| compound | system | functional | remark | result |
|---|---|---|---|---|
| hydrogen-terminated silicon (110) with one Si-H bond per top-layer atom | etch step (*Si)(*SiH)2SiH + NH3(g) → (*SiH)2SiH(NH2) + *SiH (NH3 breaking the Si-Si back bond), simulation cell of 1.25 nm² | transition-state theory on r2SCAN+rVV10 | this method missed its lab check on barriers | log10 of the rate of crossing the barrier in s⁻¹ (from the gas at 1 Torr, per free site, 25 °C) -13.1; log10 of the rate of crossing the barrier in s⁻¹ (from the gas at 1 Torr, per free site, 250 °C) -6.5; log10 of the rate of crossing the barrier in s⁻¹ (from the gas at 1 Torr, per free site, 600 °C) -2.9; log10 of the rate constant of crossing the barrier in s⁻¹ (from the adsorbed state, 25 °C) -7.5 |
| α-cristobalite SiO2(101) with 4.9 F per nm² | ligand transfer F* + SiCl4 → Cl* + SiFCl3, which hands Cl to a top Si atom (originally bonded to 3 O and 1 F), 1.63 nm² cell | transition-state theory on rev-vdW-DF2//r2SCAN+rVV10 | r2SCAN+rVV10 missed its lab check on barriers | log10 of the rate of crossing the barrier in s⁻¹ (from the gas at 1 Torr, per free site, 150 °C) -20.4; log10 of the rate of crossing the barrier in s⁻¹ (from the gas at 1 Torr, per free site, 250 °C) -16.3; log10 of the rate of crossing the barrier in s⁻¹ (from the gas at 1 Torr, per free site, 350 °C) -13.5; log10 of the rate constant of crossing the barrier in s⁻¹ (from the adsorbed state, 150 °C) -12.4; log10 of the rate constant of crossing the barrier in s⁻¹ (from the adsorbed state, 250 °C) -7.8; log10 of the rate constant of crossing the barrier in s⁻¹ (from the adsorbed state, 350 °C) -4.7 |
| clean Si(001)-2×1 | reaction SiH2Cl2(g) → SiHCl2* + H* (dissociative adsorption; SiHCl2 goes to the Ge atom and H to the Si atom) at the two atoms of one dimer (bare Si and bare Ge), 2.36 nm² cell | transition-state theory on HSE06-D3(BJ)//r2SCAN+rVV10 | r2SCAN+rVV10 missed its lab check on barriers | log10 of the rate of crossing the barrier in s⁻¹ (from the gas at 1 Torr, per free site, 400 °C) 2.5; log10 of the rate of crossing the barrier in s⁻¹ (from the gas at 1 Torr, per free site, 600 °C) 2.2; log10 of the rate of crossing the barrier in s⁻¹ (from the gas at 1 Torr, per free site, 800 °C) 2.1; log10 of the rate of crossing the barrier in s⁻¹ (from the gas at 1 Torr, per free site, 1000 °C) 2.1; log10 of the rate constant of crossing the barrier in s⁻¹ (from the adsorbed state, 400 °C) 8.9; log10 of the rate constant of crossing the barrier in s⁻¹ (from the adsorbed state, 600 °C) 9.5 |